Calculated properties

short-circuited TaN(111)/wz-GaN(0001)/TaN(111) heterostructure with each electrode terminated by its Ta plane, monodomain film 8 cation layers thick, rock-salt-type TaN strained into registry with it by PBEsol on r2SCAN+rVV10 geometries (remark: not checked against measurements; an interface reacted; a band edge is near the Fermi level in r2SCAN+rVV10, so carriers may spill into the film) → internal electric field along the film normal (positive along the polarization) -2.6 MV/cm
surface decomposition of MoF5* to MoF4* + F* on the Si termination of Mo3Si(110) by rev-vdW-DF2 (remark: this method puts whole depositions too far uphill; a bond is so stretched that an adsorbate may be little more than its pieces) → reaction energy with each species adsorbed separately -0.73 eV
NCO⁻ formation from gaseous BH2(NCO) by electron-induced ion-pair dissociation, leaving BH2⁺ by CCSD(T)//ωB97X-D3(BJ) (remark: not checked against measurements) → thermodynamic threshold energy at 0 K 10.51 eV
gaseous InCl2(NMe2), name: dichloro(dimethylamido)indium by ωB97M-V//ωB97X-D3(BJ) → In-centred 5s character of the orbital holding the additional electron in the structurally relaxed anion 34 %, In-centred 5p character of the orbital holding the additional electron in the structurally relaxed anion 22 %, Cl-centred 3p character of the orbital holding the additional electron in the structurally relaxed anion 17 %, N-centred 2p character of the orbital holding the additional electron in the structurally relaxed anion 15 %, proportion of the added electron's orbital lying outside the occupied shells of the free atoms at the optimized anion geometry 6 %, r.m.s. radius of the attached electron's orbital in the geometry-optimised anion 2.2 angstrom
Nb2Be17 (R-3m), geometry optimized at the r²SCAN level by r2SCAN + spin-orbit coupling + Boltzmann transport with a constant mean free path (remark: the same calculation in r2SCAN missed its lab check) → initial slope dρ_H/dB of the ordinary Hall resistivity for B ∥ a at 295 K (negative if electron-like) 4.11 ×10⁻¹⁰ m³/C, low-field ordinary Hall coefficient RH at 295 K for B ∥ c 0.717 ×10⁻¹⁰ m³/C, ordinary Hall effect (OHE) coefficient averaged over orientations at 295 K (weak field, negative for electrons) 2.98 ×10⁻¹⁰ m³/C
SiF4 adsorbed on a free monolayer of WSe2, coverage 0.66 per nm², intact by r2SCAN+rVV10 (remark: not checked against measurements) → adsorption energy (negative if bound) -0.25 eV
amorphous mixed oxide of indium, gallium and zinc in the atomic proportions 4:2:3, Zn atom (with a share of the trapped electrons; neighbours O at 1.93, 1.95 and 2.08 Å; nearest metal Ga at 2.53 Å; 1.68 Å from the defect) at an O vacancy (charge 0; the missing O was bonded to 1 In, 1 Ga and 1 Zn; nearest metals Ga at 1.6 Å, Zn at 1.7 Å, In at 2.3 Å, In at 3.0 Å and Zn at 3.1 Å) by HSE06 on r2SCAN geometries (remark: such values missed their lab check; a learned potential made the glass) → ⁶⁷Zn C_Q 17.1 MHz, electric field gradient asymmetry parameter 0.30
freestanding HfO2 membrane with (001) faces and 6 cation layers, derived from the tetragonal P42/nmc polymorph, planes indexed using lattice constants 3.6, 3.6, 5.2 Å, after adsorption of 1 HCl on each face of the 25 Å² cell by HSE06 on r2SCAN+rVV10 geometries (remark: not checked against measurements; the film left that phase as it relaxed, and what it became depends on the search; sensitive to the arrangement of H) → abs(E_vac(top face) − E_vac(bottom face)) 0.22 eV
clean Cu(111), tetrakis(ethylmethylamido)hafnium adsorbed on a full inhibitor layer of butanethiol (bound by BuSH → C4H9S* + ½ H2; 6.1 per nm²), 1.48 nm² periodic slab model by rev-vdW-DF2//r2SCAN+rVV10 (remark: not checked against measurements) → adsorption energy for molecular (undissociated) adsorption, negative if favourable -0.53 eV
gas-phase dissociative electron attachment e⁻ + YCl3(NCMe) → YCl2(NCMe) + Cl⁻, NCMe: acetonitrile by B2GP-PLYP-D3(BJ)//ωB97X-D3(BJ) (remark: not checked against measurements) → thermodynamic threshold energy at 0 K 1.76 eV
4H-SiC (P63mc), Tc on Si's site, on the quasi-cubic site of Si, net spin 2 μB at charge +1 and 1 μB at charge 0 by HISS (remark: such barriers missed their lab check, and real ones can be far lower) → Marcus-theory energy barrier to electron capture, initial charge +1 2.24 eV, classical hole capture barrier at charge 0 from the configuration coordinate diagram 2.26 eV, ΔEb for h⁺ capture (Marcus), initial charge state 0 2.18 eV
Si3N4 (amorphous), one H2 molecule, bottleneck of one cell, ring = 4 Si + 4 N, d(bottleneck center–nearest atom) = 1.65 Å in the unperturbed host, guest–host d_min = 1.89 Å for H···N by r2SCAN+rVV10 (remark: not checked against measurements; a learned potential made the glass; for the intact gas, which may also react with the glass) → activation energy of permeability (peak of the lowest-barrier path across the glass, gas-phase reference) 3.26 eV, diffusion barrier (highest point on the lowest-barrier path through the glass, relative to the lowest-energy site) 2.92 eV, change in the permeation barrier due to zero-point motion 0.26 eV
gas-phase ion-pair formation e⁻ + Si(NMe2)3(OEt) → Si(NMe2)2(OEt)⁺ + NMe2⁻ + e⁻ by B2GP-PLYP-D3(BJ)//ωB97X-D3(BJ) (remark: not checked against measurements) → thermodynamic threshold energy at 0 K 8.94 eV
gas-phase reaction Ga(iBu)Cl2 → GaCl2 + iBu by r2SCAN-D4//PBE0-D3(BJ) (remark: not checked against measurements) → BDE_298 278.8 kJ/mol
amorphous InGaZnO4 of low density (4.75 g/cm³), In atom (bonded to 5 O at 2.06 to 2.32 Å), defect-free, quenched sample 3 by HSE06 on r2SCAN geometries (remark: such values missed their lab check, which had only other elements; a learned potential made the glass; the sign means little, as η is near 1) → ¹¹⁵In quadrupolar coupling constant C_Q 204 MHz
clean W(110), ordered monolayer of the alkyne C14H26 (R-C≡CH → RCC* + ½ H2, R = dodecyl) by optB88-vdW on rev-vdW-DF2 geometries (remark: this kind of calculation missed its lab check) → energetically most favorable coverage on a per-molecule basis (out of 3.54, 4.04 and 4.72) 3.54 molecules/nm²
Ru on the Al site at the Σ3 (111)[1-10] symmetric tilt grain boundary of CsCl-type RuAl, with 6.49 solute atoms per square nanometre by LAK + Landauer transport (remark: the same calculation in r2SCAN missed its lab check on pure metals' clean boundaries; may not be converged) → excess specific resistance relative to the clean boundary -0.15 fΩ m², area-specific resistance 1.37 fΩ m², ⟨R⟩, average electron reflection probability 65.6 %, Landauer conductance divided by cross-sectional area 0.4775 ×10¹⁵ S/m²
reaction of F⁻ with the Ge(GeH3)2(OH)–H cluster model of Ge that breaks the Ge–H bond in water, 3 extra explicit H2O, [etchant] = 1 M, direct route, no adduct by ωB97M-V/SMD//B3LYP-D4 (remark: this method missed its lab check) → ΔE_elec of the reactant complex vs. separated reactants -42.5 kJ/mol, ΔE_elec(separated reactants → IM, bond cleaved, new group on the centre) 81.3 kJ/mol, relative electronic energy of TS2 (H transfer, separated reactants as zero) 89.2 kJ/mol, electronic energy of the product complex relative to the isolated reactants 5.4 kJ/mol
amorphous Mo60Si15N25 (a-Mo60Si15N25), static configuration from a melt quench by PBEsol + Kubo-Greenwood (remark: the same calculation in r2SCAN missed its lab check on glasses; a learned potential made the glass) → residual (temperature-independent) part of the resistivity 163 μΩ cm
clean Co(0001), Cl atom (in Cl2MoO; bonded to Mo, and to Co of the surface) of reacted MoOCl4 (split into Cl2MoO (on Co) and 2 × Cl (on Co)), adsorption density 1.19 nm⁻² by r2SCAN+rVV10 (remark: other products may be lower) → bonded Cl–Mo distance 2.35 angstrom, chlorine–cobalt bond distance to the surface 2.38 angstrom, height along the surface normal, measured from the adsorbate-free slab's topmost heavy atom 2.6 angstrom
additional zinc atom in the amorphous Al3O3N matrix, q = +1 e, Fermi level in mid-gap, arithmetic mean over the global-minimum sites of the cells by r2SCAN+rVV10 on r2SCAN geometries (remark: not checked against measurements; a learned potential made the glass; the glass settled further in some cells) → formation energy in the Zn-rich limit (bulk Zn reference) 2.05 eV, solution energy relative to an isolated Zn atom 0.37 eV
amorphous SiO2 slab bearing 1.4 free OH groups per square nanometer, one impact of a neutral 25 eV Ar atom, incident along the normal, aimed at a point 0.1 Å from the highest Si atom, on a line that passes 1.28 Å from O at the top and 1.96 Å from H 0.1 Å above the top, slab at 0 K, depths below the host's highest atom, negative above it by r2SCAN molecular dynamics (remark: one trajectory, not a mean; a learned potential made the glass) → instantaneous depth of the bombarding particle 65.8 fs into the trajectory -1.10 angstrom, instantaneous depth of the bombarding particle 80.8 fs into the trajectory -1.59 angstrom, instantaneous depth of the bombarding particle 95.8 fs into the trajectory -2.08 angstrom
Ru2B3 (P63/mmc), r2SCAN structure by HSE06 + Boltzmann transport with a constant mean free path (remark: the same calculation in r2SCAN missed its lab check) → effective carrier density derived from the magnitude of the averaged Hall coefficient at 295 K 2.91 ×10²² cm⁻³, μH(295 K) per nm of mean free path 1.46 cm²/(V s)
WCl5(g) + 9/2 SiH3N(CH3)2(g) → WSi2(s) + 9/2 HN(CH3)2(g) + 5/2 SiCl2(g) + 9/2 H2(g) by r2SCAN+rVV10//rev-vdW-DF2 (remark: this method missed its lab check, putting depositions too far uphill) → reaction energy without zero-point or thermal corrections 0.79 eV, ΔG_rxn (200 °C, each gas at 1 bar) -2.71 eV, ΔG_rxn (300 °C, each gas at 1 bar) -3.44 eV, ΔG_rxn (400 °C, each gas at 1 bar) -4.16 eV
monoclinic zirconium(IV) oxide (P21/c), Tc replacing Zr, lowest-energy structure taken separately for each charge by DD-r2SCAN (remark: not checked against measurements) → relaxation volume of the defect with charge 0 -1.2 Å^3
molybdenum diarsenide (C2/m), crystal structure from r²SCAN, cell edges b, c, a in order of increasing length by r2SCAN + Boltzmann transport with a constant mean free path (remark: this method missed its lab check; the bands' parts of the mean Hall coefficient nearly cancel, so unequal scattering could change even its sign; so anisotropic that a polycrystal's value can lie far from the mean) → effective carrier density derived from the magnitude of the averaged Hall coefficient at 295 K 2.64 ×10²² cm⁻³, μH(295 K) per nm of mean free path 0.885 cm²/(V s)
(001)-oriented TiO2/HfO2 superlattice in the rutile structure, 1 and 1 cation planes in turn, stress-free, space group Cmm2, the ideal rutile cell's axes a ≤ b, single domain at 0 K and fixed strain by LDA (remark: the same calculation in r2SCAN+rVV10 missed its lab check; the cell is polar, so this may be a frozen ferroelectric's response; undoped rutile TiO2 comes out much too soft) → mean static relative permittivity 36.1, out-of-plane static dielectric constant 33.2, static dielectric constant along a 37.6, εb(0) 37.6, c-axis static dielectric constant 33.2
Si0.5Ge0.5(100)-(2×1) with Cl-capped dimers (one Cl per dimer atom) and adsorbed F2, 0.82 intact molecules per nm² by r2SCAN+rVV10 (remark: one random arrangement of the alloy; at best metastable, as a reacted form is lower in r2SCAN+rVV10) → net atoms-in-molecules (Bader) charge on the adsorbate -0.07 e, vacuum level shift ΔE_vac due to adsorption 0.10 eV
pair of neutral Ru and Pd atoms in vacuum, lowest state found, referenced to the free atoms by scalar-relativistic LDA (remark: not checked against measurements) → interaction potential at an internuclear distance of 1.4 Å 25.73 eV, interaction potential at an internuclear distance of 1.5 Å 14.31 eV, interaction potential at an internuclear distance of 1.6 Å 7.143 eV, interaction potential at an internuclear distance of 1.8 Å 0.148 eV, interaction potential at an internuclear distance of 2 Å -2.677 eV, interaction potential at an internuclear distance of 2.2 Å -3.430 eV
LiCa2Si3 (Pnnm), r²SCAN geometry, c < a < b setting by LAK → G/A (ballistic) across (001) 0.294 ×10¹⁵ S/m², G/A (ballistic) across (100) 0.130 ×10¹⁵ S/m², G/A (ballistic) across (010) 0.0364 ×10¹⁵ S/m², G/A (ballistic) across (110) 0.0979 ×10¹⁵ S/m², G/A (ballistic) across (101) 0.275 ×10¹⁵ S/m², G/A (ballistic) across (011) 0.274 ×10¹⁵ S/m²
CaRhIn (Pnma), relaxed using the r2SCAN functional, b the shortest axis and c the longest by r2SCAN + Boltzmann transport with a constant mean free path (remark: not checked against measurements) → Δρ⊥/ρ0 (orbital, averaged over three axes, Bλ = 100 T·nm) 3.1 %, Δρ⊥/ρ0 (orbital, averaged over three axes, Bλ = 1000 T·nm) 56 %, longitudinal orbital MR (three-axis average, field × mean free path = 100 T nm) 1.7 %, longitudinal orbital MR (three-axis average, field × mean free path = 1000 T nm) 27 %
reaction SiHCH3* → CH3* + SiH* on Si/Ti-terminated C54-TiSi2(131) (axes a < b < c) by rev-vdW-DF2 (remark: not checked against measurements) → reaction energy with each species adsorbed separately 0.22 eV